When rhombohedral ZnScAsSe (R3m) is calculated with LAK, the theoretical smallest direct gap is 2.308 eV.